First-principles data

According to r2SCAN with semicore states, an In atom (bonded to 5 O at 2.07 to 2.23 Å) in amorphous In-Zn-O with In:Zn = 5:1 (quenched sample no. 5, free of defects) (remark: such values missed their lab check, which had only other elements; a learned potential made the glass) has a quadrupole coupling C_Q of ¹¹⁵In of -166 MHz.
At the PBEsol (partly with r2SCAN force constants) + T-matrix and Boltzmann transport level, Sb on In's site in ZnInGaO4 (space group R3m) (ordered model, charge +2, no free-carrier scattering, 1e20 defects/cm³) (remark: the same calculation in r2SCAN missed its lab check on dopants that give free carriers; the real, disordered material conducts heat much less well) shows a mean phonon-defect scattering rate from the mass change alone (1 THz) of 0.0011 ns⁻¹ and a mean phonon-defect scattering rate from the mass change alone (3 THz) of 0.70 ns⁻¹.
At the r2SCAN on r2SCAN+rVV10 geometries level, an O atom (in C5O5W; bonded to C; O-C 1.16 Å; one of 4 alike) of the adsorbed product of the step W(CO)6 → W(CO)5* + CO* on bare Pt(111) (coverage 0.94 per nm²) (remark: the program warned about the relaxation's electronic state; the product may have lower forms) shows a Bader charge of O (ground state) of -1.11 e, a Bader charge of O (with the core hole, counting its charge) of -0.72 e, an adsorbate's gain of Bader electrons with the core hole (which overstates the charge transfer) of 0.85 and a range of the initial-state O 1s shifts over the like atoms (highest less lowest) of 0.83 eV.
According to RPBE on r2SCAN+rVV10 geometries, one rhenium atom on an unsupported 1H-phase MoTe₂ monolayer with one tellurium vacancy on the upper side (remark: not checked against measurements; the top is a crossing of two electronic states; from below, a trap on the path costs more to leave; assumes that the spin changes freely) has a barrier to pass through the sheet from where it lands (from above) of 4.35 eV.
At the r2SCAN + transition-state theory with a kT/h prefactor level, near-interface V_N, Si₃N₄ on the polar faces of Al₀.₂₅Ga₀.₇₅N (1.5 Å into the amorphous Si3N4 from interface 1, the metal face, (0001), of Al0.25Ga0.75N against Si3N4, total charge +1, reaction: the N vacancy + H2 → 2 H on its cations) (remark: one path at one site in one model; the bonds that change differ from those named; not checked against measurements) shows a log10 of the zero-point-corrected forward rate per second (at 125 °C) of 7.0, a log10 of the zero-point-corrected forward rate per second (at 400 °C) of 9.6, a log10 of the zero-point-corrected reverse rate per second (at 125 °C) of 1.3 and a log10 of the zero-point-corrected reverse rate per second (at 400 °C) of 6.3.
At the r²SCAN level, an O atom (bonded to 2 Ga and 1 Zn; 2.90 Å from the defect) at an O vacancy (charge +2; the missing O was bonded to 3 Ga; nearest metals Ga at 1.9 Å, Ga at 2.6 Å, Ga at 2.8 Å, Ga at 3.0 Å and Ga at 3.0 Å) in amorphous Ga-Zn-O with Ga:Zn = 5:1 (remark: such values missed their lab check; a learned potential made the glass; includes a lasting rearrangement of the glass; the sign means little, as η is near 1) shows a quadrupole coupling C_Q of ¹⁷O of 5.23 MHz and a field-gradient asymmetry η of 0.96.
At the r²SCAN level, oxygen-vacancy–hydrogen complex near the interface of an amorphous Al₂O₃ film on amorphous SiO₂ (d_int = 1.2 Å (in a-Al₂O₃, from interface #2)) (remark: one site in one model; not checked against measurements) shows a binding energy (positive if bound) relative to interstitial H 4.3 Å into the amorphous SiO2 (Fermi level at the CBM of amorphous Al2O3) of 1.18 eV.
According to RPBE + harmonic transition-state theory on rescaled rev-vdW-DF2 geometries and vibrations, inward diffusion of F at the Al-terminated θ-CuAl2(001) surface (1.4 F atoms/nm², from its most stable site up to 2.15 Å deep to that 2.15 to 5 Å deep) (remark: not checked against measurements) has a log10 of the rate constant in s⁻¹ (200 °C) of 8.0, a log10 of the rate constant in s⁻¹ (300 °C) of 8.9 and a log10 of the rate constant in s⁻¹ (400 °C) of 9.5.
At the RPBE ΔSCF on r2SCAN+rVV10 geometries level, a surface Al atom (bonded to 9 Al, and to N of the adsorbate; 0.1 Å above the adsorbate-free surface's top heavy atom; one of 2 alike) beside the adsorbed product of the step NH3 → NH2* + H* (NH3 dissociates at a bond to H) on adsorbate-free Al (111) facet (at a coverage of 0.91/nm²) (remark: its lab check passed, but had no case like this; the product may have lower forms) shows a core-level Al 2p3/2 binding energy (from the Fermi level, calibrated to one measured line) of 73.05 eV and a core-level Al 2p3/2 binding-energy shift (relative to the substrate's own line) of 0.41 eV.
At the optB88-vdW//rev-vdW-DF2 level, the reaction Si2Cl6* → 2 SiCl3* on Ni/Si-terminated NiSi(111) precovered with 1.9 Me-amd per nm² (1.54 nm² cell, Me-amd: N,N'-dimethylacetamidinate) (remark: the same calculation in rev-vdW-DF2 missed its lab check on clean surfaces' barriers; the search may have missed a lower arrangement of the layer; only an estimate, as no saddle converged; the clean surface's cell may differ in width; the clean surface's value is doubtful) shows an energy of the transition state less that on the clean surface, both relative to the gas of -0.31 eV.
At the GGA-PBEsol level, a 6-atom Rh cluster on β-Si₃N₄(10-10) with 4.5 NH₂ and 4.5 NH per nm² (lowest-energy structure found, unreacted with the surface) (remark: the same calculation in r2SCAN+rVV10 missed its lab check; may include a change of the surface itself; an atom lies within the surface) shows an energy per atom relative to the bulk metal of 2.21 eV, a binding energy per atom against free atoms (positive if bound) of 4.47 eV, an energy to split into adsorbed clusters of 4 and 2 atoms of 3.32 eV and an energy to split into adsorbed clusters of 3 and 3 atoms of 4.42 eV.
According to harmonic transition-state theory on rev-vdW-DF2, the reaction Ir(EtCp)(chd)* → Ir(EtCp)* + chd* on Ir(111) precovered with 5.6 NH per nm² (1.61 nm² cell, chd: 1,3-cyclohexadiene) (remark: this method missed its lab check on clean surfaces' barriers; the surface itself rearranges; counts from the reactant's rearranged layer; the top may be too high, as its layer is in a higher form than the reactant's; the search may have missed a lower arrangement of the layer; DFT didn't follow the whole path; may be too fast, as any rise to the separated fragments isn't counted) has a log10 of the reaction probability per collision from the gas (300 °C, if the layer doesn't block it) of -17.5.
At the r2SCAN+rVV10 level, a (111)-oriented SrTiO₃/BaZrO₃ perovskite superlattice (2/2 periodicity in cation planes, stress-free cell, space group P1, pseudocubic frame with a ≤ b ≤ c) (remark: not checked against measurements; functionals disagree on how polar it is; the cell is polar, so this may be a frozen ferroelectric's response; omits the quantum motion that keeps real SrTiO3 non-polar) shows an ionic polarization from formal charges of 1.4 μC/cm².
At the PBEsol ΔSCF on r2SCAN+rVV10 geometries level, a C atom (bonded to H and 2 C; one of 4 alike) of intact adsorbed benzotriazole on adsorbate-free Cu (111) facet (at a coverage of 1.14/nm²) (remark: not checked against measurements) shows a core-level C 1s binding-energy shift (relative to C bonded to H and 2 C in gaseous benzotriazole, a mean over 4 such atoms, after adding the adsorbate-free surface's work function) of -1.21 eV.
According to G0W0@ωB97X-D3(BJ)//ωB97X-D3(BJ), gaseous P(SiH3)2 (name: bis(silyl)phosphorus) (remark: not checked against measurements) has a binding energy of occupied level 7 (counted from the highest, with levels of like energy grouped) of 13.2 eV, a binding energy of occupied level 8 (counted from the highest, with levels of like energy grouped) of 13.3 eV, a binding energy of occupied level 9 (counted from the highest, with levels of like energy grouped) of 16.3 eV, a binding energy of occupied level 10 (counted from the highest, with levels of like energy grouped) of 16.8 eV, a binding energy of occupied level 11 (counted from the highest, with levels of like energy grouped) of 17.9 eV and a binding energy of occupied level 12 (counted from the highest, with levels of like energy grouped) of 19.9 eV.
At the r²SCAN level, Al at the Σ5 (210)/[001] symmetric tilt GB in body-centred cubic W (1 solute atom per 0.90 nm²) (remark: this method missed its lab check) shows a segregation energy from a substitutional site in bulk W (negative if bound) (most stable site) of -0.91 eV.